Computed values

## reaction Cu(C2H5)* + H* → Cu* + C2H6* on Al/Cu-terminated η2-CuAl(001) (axes b < c < a)
rev-vdW-DF2 results
remark: this method missed its lab check; a lower minimum lies just before the saddle
E<sub>a</sub> relative to separately adsorbed reactants: 1.06 eV